Calculated properties

We ran derived from the RPA on formation and cohesion (on r²SCAN's orbitals) on CuHgF7 (copper mercury fluoride) (space group C2/c) and found that its random-phase approximation (RPA) formation energy E_f normalized per F atom is -1.29 eV.